Relaxed structures from a DFT study of perovskite BaZrO3 with 1 In for Zr and 1 Nb for Zr in 8 formula units; lowest arrangement found, stress-free

They can include metastable forms, forms that only their symmetry keeps from distorting, and reference structures, such as a clean host or a free molecule. Many lattices were held, and may come from another functional. Learned potentials proposed many of the starting structures, and made any amorphous part.

A crystal, started in the perovskite structure (Ba8InNbZr6O24), loosely relaxed in PBEsol with the lattice free:
{"group": "P4/mmm", "cell": {"a": 8.334, "c": 8.359}, "sites": [["Ba", "8r", 0.2484, 0.2484, 0.2455], ["In", "1a", 0, 0, 0], ["Nb", "1b", 0, 0, 0.5], ["O", "2g", 0, 0, 0.2661], ["O", "2h", 0.5, 0.5, 0.2503], ["O", "4i", 0, 0.5, 0.252], ["O", "4l", 0, 0.2542, 0], ["O", "4m", 0, 0.2427, 0.5], ["O", "4n", 0.2505, 0.5, 0], ["O", "4o", 0.2488, 0.5, 0.5], ["Zr", "1c", 0.5, 0.5, 0], ["Zr", "1d", 0.5, 0.5, 0.5], ["Zr", "2e", 0, 0.5, 0.5], ["Zr", "2f", 0, 0.5, 0]]}

A crystal, started in the perovskite structure (Ba8InNbZr6O24), loosely relaxed in PBEsol with the lattice free:
{"group": "P4/m", "cell": {"a": 8.328, "c": 8.356}, "sites": [["Ba", "8l", 0.2543, 0.255, 0.2477], ["In", "1c", 0.5, 0.5, 0], ["Nb", "1a", 0, 0, 0], ["O", "2g", 0, 0, 0.241], ["O", "2h", 0.5, 0.5, 0.2556], ["O", "4i", 0, 0.5, 0.2498], ["O", "4j", 0.0141, 0.7598, 0], ["O", "4j", 0.2429, 0.4844, 0], ["O", "4k", 0.0249, 0.2485, 0.5], ["O", "4k", 0.2487, 0.5244, 0.5], ["Zr", "1b", 0, 0, 0.5], ["Zr", "1d", 0.5, 0.5, 0.5], ["Zr", "2e", 0, 0.5, 0], ["Zr", "2f", 0, 0.5, 0.5]]}

A crystal, started in the perovskite structure (Ba8InNbZr6O24), relaxed in PBEsol with the lattice free:
{"group": "P-1", "cell": {"a": 8.32, "b": 8.343, "c": 8.348, "alpha": 90.0, "beta": 89.95, "gamma": 89.99}, "sites": [["Ba", "2i", 0.2513, 0.7456, 0.7481], ["Ba", "2i", 0.2516, 0.2539, 0.2521], ["Ba", "2i", 0.2518, 0.2541, 0.7484], ["Ba", "2i", 0.2521, 0.7453, 0.2525], ["In", "1h", 0.5, 0.5, 0.5], ["Nb", "1f", 0.5, 0, 0.5], ["O", "2i", 0, 0.492, 0.2494], ["O", "2i", 0.0001, 0.9918, 0.7489], ["O", "2i", 0.0157, 0.248, 0.5078], ["O", "2i", 0.024, 0.7504, 0.0078], ["O", "2i", 0.2457, 0.5162, 0.5], ["O", "2i", 0.2494, 0.4762, 0.9998], ["O", "2i", 0.2512, 0.0242, 0.9999], ["O", "2i", 0.2574, 0.9851, 0.4999], ["O", "2i", 0.4766, 0.7521, 0.9959], ["O", "2i", 0.4848, 0.2337, 0.496], ["O", "2i", 0.4998, 0.5044, 0.2455], ["O", "2i", 0.5, 0.004, 0.7427], ["Zr", "1a", 0, 0, 0], ["Zr", "1b", 0, 0, 0.5], ["Zr", "1c", 0, 0.5, 0], ["Zr", "1d", 0.5, 0, 0], ["Zr", "1e", 0.5, 0.5, 0], ["Zr", "1g", 0, 0.5, 0.5]]}

A crystal, started in the perovskite structure (Ba8InNbZr6O24), relaxed in r2SCAN+rVV10 with the lattice free:
{"group": "P-1", "cell": {"a": 8.358, "b": 8.36, "c": 8.381, "alpha": 90.0, "beta": 90.0, "gamma": 90.0}, "sites": [["Ba", "2i", 0.2483, 0.2483, 0.2457], ["Ba", "2i", 0.2483, 0.7517, 0.2457], ["Ba", "2i", 0.2483, 0.2482, 0.7545], ["Ba", "2i", 0.2484, 0.7518, 0.7544], ["In", "1a", 0, 0, 0], ["Nb", "1b", 0, 0, 0.5], ["O", "2i", 0, 0.7576, 0.4991], ["O", "2i", 0.0001, 0.2538, 0.999], ["O", "2i", 0.0033, 0.0009, 0.2662], ["O", "2i", 0.0065, 0.5009, 0.7479], ["O", "2i", 0.2424, 0, 0.5032], ["O", "2i", 0.2487, 0.5, 0.4933], ["O", "2i", 0.2505, 0.5001, 0.0066], ["O", "2i", 0.2538, 0.9999, 0.9965], ["O", "2i", 0.4933, 0.4982, 0.7496], ["O", "2i", 0.4966, 0.9983, 0.2521], ["O", "2i", 0.4999, 0.2505, 0.0017], ["O", "2i", 0.4999, 0.7513, 0.5018], ["Zr", "1c", 0, 0.5, 0], ["Zr", "1d", 0.5, 0, 0], ["Zr", "1e", 0.5, 0.5, 0], ["Zr", "1f", 0.5, 0, 0.5], ["Zr", "1g", 0, 0.5, 0.5], ["Zr", "1h", 0.5, 0.5, 0.5]]}

A crystal, started in the perovskite structure (Ba8InNbZr6O24), relaxed in LDA with the lattice free:
{"group": "P-1", "cell": {"a": 8.251, "b": 8.272, "c": 8.289, "alpha": 89.99, "beta": 89.92, "gamma": 89.99}, "sites": [["Ba", "2i", 0.2512, 0.7455, 0.7479], ["Ba", "2i", 0.2517, 0.254, 0.2524], ["Ba", "2i", 0.2519, 0.2541, 0.7482], ["Ba", "2i", 0.2523, 0.7453, 0.253], ["In", "1h", 0.5, 0.5, 0.5], ["Nb", "1f", 0.5, 0, 0.5], ["O", "2i", 0.0004, 0.4908, 0.2494], ["O", "2i", 0.0004, 0.9906, 0.749], ["O", "2i", 0.0179, 0.2481, 0.5089], ["O", "2i", 0.0283, 0.7504, 0.0088], ["O", "2i", 0.2461, 0.5183, 0.5003], ["O", "2i", 0.2495, 0.472, 0.9995], ["O", "2i", 0.2511, 0.0286, 0], ["O", "2i", 0.2573, 0.9831, 0.4997], ["O", "2i", 0.4724, 0.752, 0.9959], ["O", "2i", 0.4828, 0.2344, 0.4959], ["O", "2i", 0.4995, 0.5045, 0.2458], ["O", "2i", 0.4998, 0.0041, 0.7428], ["Zr", "1a", 0, 0, 0], ["Zr", "1b", 0, 0, 0.5], ["Zr", "1c", 0, 0.5, 0], ["Zr", "1d", 0.5, 0, 0], ["Zr", "1e", 0.5, 0.5, 0], ["Zr", "1g", 0, 0.5, 0.5]]}
